Within DFT-r2SCAN, NbPO5 (Pc) (no spin) is found to have an enthalpy of formation of -2.65 eV/atom.
rhombohedral gold indium sulfide (AuInS$_2$) (R$\bar{3}$m, #166) was studied in DFT-r2SCAN, where its enthalpy of formation equals -0.53 eV/atom.
Within DFT-r2SCAN, ZnMoO3(TeO3) (R3) is found to have an enthalpy of formation of -1.60 eV/atom.
monoclinic TlGeI$_2$Cl (Pm, #6) was studied in r²SCAN+rVV10, where its enthalpy of formation equals -0.63 eV/atom.
Within DFT-r2SCAN, cubic lithium silver antimonide (Li$_2$AgSb) (F$\bar{4}$3m, #216) is found to have an enthalpy of formation of -0.50 eV/atom.
orthorhombic zinc indium tin nitride (ZnIn$_2$SnN$_4$) (Pmn2$_1$, #31) was studied in DFT-r2SCAN, where its enthalpy of formation equals -0.09 eV/atom.
Within DFT-r2SCAN, tetragonal intermetallic Sc$_3$Ru$_2$In (P4/mmm, #123) is found to have an enthalpy of formation of -0.64 eV/atom.
Ni3CoO4 (Cmmm) was studied in r²SCAN+U, where its enthalpy of formation equals -1.23 eV/atom.